polar o-Hf0.5Zr0.5O2 with 3.12% of the cations replaced by Mg and 1.56% of the O sites left vacant as compensation, (111) film under -3% biaxial strain, one quasirandom Zr16Hf15MgO63 supercell, lowest of the unconstrained polarization-reversal paths found, 32 f.u. reversed by DFT (PBEsol) (remark: not checked against measurements; the path passes a structure below both polar states) => switching barrier 18.1 meV per formula unit
polar orthorhombic (Pca21) Hf0.5Zr0.5O2 with Gd on 12.5% of the cation sites and Nb on 12.5% of the cation sites, stress-free, one quasi-random Hf12Zr12Gd4Nb4O64 cell, uniform polarization reversal with the polar and spacer layers swapping roles by HSE06 on r²SCAN+rVV10 geometries (remark: not checked against measurements) => switching barrier 23.3 meV per formula unit
orthorhombic Pca2_1 ZrO2 with La and Si on 6.25% and 3.12% of the cation sites and compensating V_O on 1.56% of the O sites, zero pressure, single Zr29La2SiO63 SQS realization, uniform (no nucleation or domain walls) switching via Pbcm with through-plane O displacement past the cations by DFT (PBEsol) (remark: not checked against measurements) => switching barrier 120.4 meV per formula unit, energy of the reversed state relative to the start, with the dopants left in place 23.4 meV per formula unit, spontaneous polarization (half the charge switched along c) 73.6 μC/cm²
polar o-ZrO2 with 6.25% of the cations replaced by Ce, (001) film under -3% biaxial strain, one quasirandom Zr30Ce2O64 supercell, lowest of the unconstrained polarization-reversal paths found, 32 f.u. reversed by DFT (LDA) (remark: not checked against measurements; the path passes a structure below both polar states) => switching barrier 30.2 meV per formula unit
polar o-HfO2 with 6.25% of the cations replaced by Bi and 1.56% of the O sites left vacant as compensation, stress-free cell, one SQS of composition Hf30Bi2O63, uniform +P to -P reversal, polar ↔ spacer layers by HSE06 on r²SCAN+rVV10 geometries (remark: not checked against measurements; may be too low, as this method's own top may lie elsewhere) => switching barrier 46.2 meV per formula unit
polar orthorhombic (Pca21) ZrO2 with Ca on 3.12% of the cation sites and compensating vacancies on 1.56% of the O sites, (001) film at +1% biaxial strain, one quasi-random Zr31CaO63 cell, uniform polarization reversal with oxygen crossing the cation planes, through Pbcm by DFT (LDA) (remark: not checked against measurements) => switching barrier 132.4 meV per formula unit, energy of the reversed state relative to the start, with the dopants left in place -0.1 meV per formula unit, spontaneous polarization (half the charge switched along c) 65.5 μC/cm²
Hf0.5Zr0.5O2 (polar orthorhombic, No. 29) doped with Ga and Nb on 12.5% and 12.5% of the cation sites respectively, zero pressure, single Hf12Zr12Ga4Nb4O64 SQS realization, uniform (no nucleation or domain walls) switching through the tetragonal phase by DFT (LDA) (remark: not checked against measurements; the tetragonal structure is distorted) => switching barrier 17.6 meV per formula unit, energy of the reversed state relative to the start, with the dopants left in place -6.7 meV per formula unit, spontaneous polarization (half the charge switched along c) 44.2 μC/cm²
wurtzite-type AlN with gallium substituted on 50% of the cation sites, no applied stress, one quasirandom Al24Ga24N48 supercell, lowest-energy route found for polarity inversion of 48 f.u., path unconstrained by HSE06 on r²SCAN+rVV10 geometries (remark: not checked against measurements) => switching barrier 100.8 meV per formula unit
wurtzite-type AlN with gadolinium substituted on 16.7% of the cation sites, no applied stress, one quasirandom Al40Gd8N48 supercell, lowest-energy route found for polarity inversion of 48 f.u., path unconstrained by HSE06 on r²SCAN+rVV10 geometries (remark: not checked against measurements) => switching barrier 59.6 meV per formula unit
(Mg, Ta)-codoped w-AlN with Mg on 25% and Ta on 12.5% of cation sites, (0001) film under 0% biaxial strain, one quasirandom Al30Mg12Ta6N48 supercell, lowest of the unconstrained polarization-reversal paths found, 48 f.u. reversed by DFT (PBEsol) (remark: not checked against measurements) => switching barrier 59.5 meV per formula unit
polar o-HfO2 with 12.5% of the cations replaced by Bi and 3.12% of the O sites left vacant as compensation, zero pressure, single Hf28Bi4O62 SQS realization, uniform (no nucleation or domain walls) switching via Pbcm with through-plane O displacement past the cations by DFT (PBEsol) (remark: not checked against measurements) => switching barrier 172.3 meV per formula unit, energy of the reversed state relative to the start, with the dopants left in place 28.8 meV per formula unit, spontaneous polarization (half the charge switched along c) 71.5 μC/cm²
wurtzite-type GaN with gadolinium substituted on 4.17% of the cation sites, no applied stress, one quasirandom Ga46Gd2N48 supercell, lowest-energy route found for polarity inversion of 48 f.u., path unconstrained by HSE06 on r²SCAN+rVV10 geometries (remark: not checked against measurements) => switching barrier 100.8 meV per formula unit
wurtzite ZnO with Na on 25% of the cation sites and Ga on 25% of the cation sites, stress-free, one quasi-random Zn24Na12Ga12O48 cell, lowest unconstrained path found for polarization reversal in 48 formula units by r²SCAN+rVV10 (remark: not checked against measurements) => switching barrier 35.1 meV per formula unit
wurtzite-type Al0.75Sc0.25N with boron substituted on 8.33% of the cation sites, (0001) film, +2% biaxial strain, Al32Sc12B4N48 SQS cell, homogeneous polarization switching via the h-BN-like structure by HSE06 on r²SCAN+rVV10 geometries (remark: not checked against measurements) => switching barrier 144.4 meV per formula unit
HfO2 (polar orthorhombic, No. 29) doped with Al and Ta on 12.5% and 12.5% of the cation sites respectively, no applied stress, one quasirandom Hf24Al4Ta4O64 supercell, lowest-energy route found for polarity inversion of 32 f.u., path unconstrained by DFT (LDA) (remark: not checked against measurements; the path passes a structure below both polar states) => switching barrier 23.9 meV per formula unit
polar o-ZrO2 with 3.12% of the cations replaced by Sr and 1.56% of the O sites left vacant as compensation, uniform switching through the tetragonal structure, (001) film, ε_biax = -2%, one quasirandom Zr31SrO63 cell by r²SCAN+rVV10 (remark: not checked against measurements) => switching barrier 40.7 meV per formula unit, energy of the reversed state relative to the start, with the dopants left in place 32.6 meV per formula unit, spontaneous polarization (half the charge switched along c) 52.7 μC/cm²
wurtzite-type Al0.75Sc0.25N with gadolinium substituted on 4.17% of the cation sites, stress-free, single Al34Sc12Gd2N48 special quasirandom structure, collective polarization reversal through the hexagonal-BN-like intermediate by HSE06 on r²SCAN+rVV10 geometries (remark: not checked against measurements) => switching barrier 139.1 meV per formula unit
polar o-Hf0.5Zr0.5O2 with 6.25% of the cations replaced by Ti, ε = 0% (biaxial), (111) film, Hf15Zr15Ti2O64 SQS supercell, uniform P reversal, spacer and polar layers trading places by HSE06 on r²SCAN+rVV10 geometries (remark: not checked against measurements; may be too low, as this method's own top may lie elsewhere; another path to the same state is lower) => switching barrier 37.5 meV per formula unit
(Mg, Hf)-codoped w-GaN with Mg on 16.7% and Hf on 16.7% of cation sites, stress-free, single Ga32Mg8Hf8N48 special quasirandom structure, collective polarization reversal through the hexagonal-BN-like intermediate by DFT (PBEsol) (remark: not checked against measurements) => switching barrier 214.7 meV per formula unit, energy of the reversed state relative to the start, with the dopants left in place -1.2 meV per formula unit, spontaneous polarization (half the charge switched along c) 120.6 μC/cm²
polar o-Hf0.5Zr0.5O2 with 6.25% of the cations replaced by La and 1.56% of the O sites left vacant as compensation, ε = -1% (biaxial), (111) film, Hf15Zr15La2O63 SQS supercell, uniform P reversal, spacer and polar layers trading places by HSE06 on r²SCAN+rVV10 geometries (remark: not checked against measurements) => switching barrier 47.4 meV per formula unit
wurtzite-type Al0.67Sc0.33N substituted with zinc on 6.25% of the cation sites and compensating nitrogen vacancies on 2.08% of the nitrogen sites, stress-free, single Al29Sc16Zn3N47 special quasirandom structure, collective polarization reversal through the hexagonal-BN-like intermediate by DFT (LDA) (remark: not checked against measurements) => switching barrier 56.9 meV per formula unit, energy of the reversed state relative to the start, with the dopants left in place 22.2 meV per formula unit
orthorhombic Pca2_1 Hf0.5Zr0.5O2 with Al and Ce on 6.25% and 3.12% of the cation sites and compensating V_O on 1.56% of the O sites, no applied stress, one quasirandom Zr15Hf14Al2CeO63 supercell, lowest-energy route found for polarity inversion of 32 f.u., path unconstrained by DFT (LDA) (remark: not checked against measurements) => switching barrier 25.0 meV per formula unit
Pca2₁ HfO2 with 3.12% La on cation sites and 1.56% F on anion sites, zero pressure, single Hf31LaO63F SQS realization, uniform (no nucleation or domain walls) switching via Pbcm with through-plane O displacement past the cations by DFT (LDA) (remark: not checked against measurements) => switching barrier 159.5 meV per formula unit, energy of the reversed state relative to the start, with the dopants left in place -0.1 meV per formula unit, spontaneous polarization (half the charge switched along c) 66.2 μC/cm²
polar orthorhombic (Pca21) Hf0.5Zr0.5O2 with La on 6.25% of the cation sites and compensating vacancies on 1.56% of the O sites, stress-free, one quasi-random Hf15Zr15La2O63 cell, lowest unconstrained path found for polarization reversal in 32 formula units by DFT (LDA) (remark: not checked against measurements) => switching barrier 39.4 meV per formula unit
wurtzite-type GaN with yttrium substituted on 16.7% of the cation sites, stress-free, single Ga40Y8N48 special quasirandom structure, collective polarization reversal through the hexagonal-BN-like intermediate by DFT (r2SCAN) (remark: not checked against measurements) => switching barrier 365.0 meV per formula unit, energy of the reversed state relative to the start, with the dopants left in place 2.7 meV per formula unit
polar orthorhombic (Pca21) HfO2 with Ca on 3.12% of the cation sites and compensating vacancies on 1.56% of the O sites, (111) film at 0% biaxial strain, one quasi-random Hf31CaO63 cell, uniform polarization reversal with the polar and spacer layers swapping roles by HSE06 on r²SCAN+rVV10 geometries (remark: not checked against measurements; may be too low, as this method's own top may lie elsewhere; another path to the same state is lower) => switching barrier 61.4 meV per formula unit
polar o-HfO2 with 6.25% of the cations replaced by Si, (001) film under 0% biaxial strain, one quasirandom Hf30Si2O64 supercell, lowest of the unconstrained polarization-reversal paths found, 32 f.u. reversed by HSE06 on r²SCAN+rVV10 geometries (remark: not checked against measurements; the path passes a structure below both polar states) => switching barrier 6.8 meV per formula unit
polar orthorhombic (Pca21) Hf0.25Zr0.75O2 with uncompensated vacancies on 1.56% of the O sites, stress-free, one quasi-random Zr24Hf8O63 cell, uniform polarization reversal with the polar and spacer layers swapping roles by DFT (PBEsol) (remark: not checked against measurements) => switching barrier 49.8 meV per formula unit, energy of the reversed state relative to the start, with the dopants left in place 7.6 meV per formula unit, spontaneous polarization (half the charge switched along c) 55.1 μC/cm²
wurtzite-type GaN with lanthanum substituted on 25% of the cation sites, no applied stress, one quasirandom Ga36La12N48 supercell, lowest-energy route found for polarity inversion of 48 f.u., path unconstrained by r²SCAN+rVV10 (remark: not checked against measurements) => switching barrier 55.8 meV per formula unit
polar orthorhombic HfO2 (S.G. 29, Pca21), 4.69% O site vacancies, uncompensated, unstressed, Hf32O61 simulation cell, polarization switching of 32 f.u. along the lowest unconstrained path identified by r²SCAN+rVV10 (remark: not checked against measurements; the saddle is unconfirmed; may be too low; a path that begins at a vacancy wasn't tried) => switching barrier 56.0 meV per formula unit
wurtzite-type ZnO with magnesium substituted on 50% of the cation sites, (0001) film, -2% biaxial strain, Zn24Mg24O48 SQS cell, homogeneous polarization switching via the h-BN-like structure by DFT (r2SCAN) (remark: not checked against measurements) => switching barrier 304.3 meV per formula unit, energy of the reversed state relative to the start, with the dopants left in place -0.1 meV per formula unit
wurtzite-type GaN with indium substituted on 41.7% of the cation sites, stress-free, single Ga28In20N48 special quasirandom structure, collective polarization reversal through the hexagonal-BN-like intermediate by HSE06 on r²SCAN+rVV10 geometries (remark: not checked against measurements) => switching barrier 409.9 meV per formula unit